Computed values

## UAg2Tl2Se4 (010) surface [C2/m], film 8.3 angstroms in thickness
PBEsol results
electron affinity: 4.1 eV

## RhGaSe3, 2D form
SCAN results
electron affinity: 4.7 eV

## LaAlO3 (lanthanum aluminum oxide) [C2/c], (001) surface plane, film 11.3 angstroms in thickness
r2SCAN results
electron affinity: 1.1 eV

## BeCdSe2 [Pmc21], (010) surface, 20.9 Å film
PBEsol+D3 results
electron affinity: 3.9 eV